Simulation summary

Task: estimate the PBEsol on HSE06 geometries result for potassium replacing gallium in GaN (gallium nitride) (+1 charge state, S = 3/2, symmetry close to Cs) (remark: a state with opposed spins is lower; the ground state is unsure).
Answer: N↑ − N↓ summed over all Ga atoms 0.00 electrons, N↑ − N↓ summed over all K atoms 0.11 electrons and N↑ − N↓ summed over all N atoms 2.89 electrons